Simulation summary

pair of neutral Os and Ir atoms in vacuum, most stable electronic state found within the spin-unrestricted approach
functional: scalar-relativistic ωB97M-V
remark: unlike r2SCAN's
net unpaired electron count at an internuclear distance of 1.2 Å: 1
net unpaired electron count at an internuclear distance of 1.8 Å: 1